SiH4 on Mo(110) in the presence of preadsorbed Cp (2.3 × 10¹⁴ cm⁻²), slab area 1.75 × 10⁻¹⁴ cm² per cell; rev-vdW-DF2 (remark: an adsorbed state may be short-lived; it may split as it lands); shortest Si-Mo distance (adsorbate Si, surface Mo) 2.50 Å; shortest H-Mo distance (adsorbate H, surface Mo) 1.83 Å; longest Si-H bond length in the adsorbate 1.78 Å